Simulation summary

Task: estimate the HSE result for CaIn2Zn3 (P4/mmm).
Answer: highest zone-centre vibration of the computed cell 177.7 cm⁻¹

Task: estimate the r2SCAN+D3(BJ) result for TiAs2O6ClF (P3).
Answer: highest zone-centre vibration of the computed cell 953.0 cm⁻¹

Q: What does GFN1-xTB (tight binding) give for Ga2AsP (Cmmm)?
A: The highest zone-centre vibration of the computed cell is 330.0 cm⁻¹ and the energy of mixing from GaAs and GaP in the P42/mnm structure is -18.90 meV/atom.

Task: estimate the r²SCAN result for Ag3NO3S (R3c).
Answer: highest zone-centre vibration of the computed cell 1014 cm⁻¹

Q: What does r2SCAN+D3(BJ)-ATM give for Y2Ge2O7 (P21/m)?
A: The highest zone-centre vibration of the computed cell is 892.4 cm⁻¹.

Q: What does EAM (force field) give for TiAg2 (P6/mmm)?
A: The highest zone-centre vibration of the computed cell is 274.9 cm⁻¹.

Task: estimate the r²SCAN result for LuScS2F2 (Imma).
Answer: highest zone-centre vibration of the computed cell 417.7 cm⁻¹ and energy of mixing from ScSF and LuSF in the P4/nmm structure 12.28 meV/atom

Q: What does r²SCAN give for Cd3Te2Se (Cmc21)?
A: The highest zone-centre vibration of the computed cell is 176.6 cm⁻¹ and the energy of mixing from CdSe and CdTe in the P63mc structure is 5.747 meV/atom.

Task: estimate the r²SCAN result for Na2SnCl6 (P-31m).
Answer: highest zone-centre vibration of the computed cell 304.3 cm⁻¹

Q: What does r²SCAN give for BaCaBi2O4I2 (Amm2)?
A: The highest zone-centre vibration of the computed cell is 535.7 cm⁻¹ and the energy of mixing from CaBiO2I and BaBiO2I in the Cmcm structure is 12.37 meV/atom.

Q: What does MACE-MPA-0 (machine-learned potential) give for SnPbC3Si3 (Pm)?
A: The highest zone-centre vibration of the computed cell is 792.0 cm⁻¹.

Q: What does SevenNet-0 (machine-learned potential) give for TlInZnSiTe4 (I222)?
A: The highest zone-centre vibration of the computed cell is 306.1 cm⁻¹.

Task: estimate the r2SCAN+D3(BJ) result for ScBrCl2 (P1).
Answer: highest zone-centre vibration of the computed cell 346.0 cm⁻¹ and energy of mixing from ScBr3 and ScCl3 in the R-3 structure 3.097 meV/atom

Q: What does r²SCAN give for Na2LiInBr2Cl4 (P1)?
A: The highest zone-centre vibration of the computed cell is 270.2 cm⁻¹ and the energy of mixing from Na2LiInBr6 and Na2LiInCl6 in the R3 structure is 0.116 meV/atom.

Task: estimate the PET-OMat-S (machine-learned potential) result for TaCo3 (Fmmm).
Answer: highest zone-centre vibration of the computed cell 234.0 cm⁻¹

Task: estimate the r²SCAN result for Mg2ZnCd3O6 (P1).
Answer: highest zone-centre vibration of the computed cell 561.3 cm⁻¹ and energy of mixing from MgZn2O3 and MgCd2O3 in the Cc structure 11.19 meV/atom

Task: estimate the r²SCAN result for RbKSr2Sb2 (P4mm).
Answer: highest zone-centre vibration of the computed cell 154.7 cm⁻¹

Q: What does MACE-MPA-0 (machine-learned potential) give for Ca2CdO3 (Immm)?
A: The highest zone-centre vibration of the computed cell is 696.5 cm⁻¹.

Q: What does HISS give for Rb3NaLiI5 (Imm2)?
A: The highest zone-centre vibration of the computed cell is 275.1 cm⁻¹ and the energy of mixing from Rb3Li2I5 and Rb3Na2I5 in the Immm structure is 6.117 meV/atom.

Task: estimate the HSE result for Ca4TaSbN6 (C2).
Answer: highest zone-centre vibration of the computed cell 785.4 cm⁻¹ and energy of mixing from Ca2TaN3 and Ca2SbN3 in the C2/c structure 31.57 meV/atom

Q: What does DFT-LDA give for Hg2TeSe (Pmn21)?
A: The highest zone-centre vibration of the computed cell is 176.1 cm⁻¹ and the energy of mixing from HgSe and HgTe in the Pnma structure is 9.561 meV/atom.

Task: estimate the rVV10 result for SbSeBr (Cmc21).
Answer: highest zone-centre vibration of the computed cell 204.9 cm⁻¹

Q: What does HSE06+D3 give for Al4SeS3Cl4 (P1)?
A: The highest zone-centre vibration of the computed cell is 581.0 cm⁻¹ and the energy of mixing from AlSCl and AlSeCl in the C2/m structure is 1.644 meV/atom.

Task: estimate the Hartree-Fock result for Ca2S5O (C2).
Answer: highest zone-centre vibration of the computed cell 887.2 cm⁻¹

Task: estimate the PET-OMat-S (machine-learned potential) result for MnGa4 (Im-3m) (+2% biaxial (001) strain at constant perpendicular cell length).
Answer: highest zone-centre vibration of the computed cell 288.3 cm⁻¹, energy relative to the unstrained cell 8.580 meV/atom and mean in-plane stress, positive in tension 3.588 GPa

Task: estimate the MACE-MPA-0 (machine-learned potential) result for Ag2Cu2BiSb (P-4m2).
Answer: highest zone-centre vibration of the computed cell 156.2 cm⁻¹ and energy of mixing from AgCuSb and AgCuBi in the F-43m structure 0.034 meV/atom

Q: What does r2SCAN+D3(BJ) give for Bi4Se3STe2 (Pm)?
A: The highest zone-centre vibration of the computed cell is 217.6 cm⁻¹ and the energy of mixing from Bi2Se2Te and Bi2S2Te in the R-3m structure is 0.533 meV/atom.

Q: What does r²SCAN give for CaAs2O6 (P-31m)?
A: The highest zone-centre vibration of the computed cell is 758.0 cm⁻¹.

Task: estimate the GGA-PBEsol result for Ti3Ru3Ir2RhAl3 (Imm2).
Answer: highest zone-centre vibration of the computed cell 370.1 cm⁻¹ and energy of mixing from TiRuRhAl and TiRuIrAl in the F-43m structure 0.408 meV/atom

Q: What does r²SCAN give for MgLu2SiO6 (R-3)?
A: The highest zone-centre vibration of the computed cell is 782.2 cm⁻¹.

Task: estimate the GGA-PBEsol result for Cd4STeSe2 (Pc).
Answer: highest zone-centre vibration of the computed cell 265.1 cm⁻¹, energy of mixing from Cd4SSe3 and Cd4STe3 in the Pmn21 structure 4.884 meV/atom and hole mass (harmonic mean over directions) 0.197 m_e

Q: What does rVV10 give for SnPbF2Br2 (Pm)?
A: The highest zone-centre vibration of the computed cell is 326.6 cm⁻¹ and the energy of mixing from SnFBr and PbFBr in the P21/m structure is -2.518 meV/atom.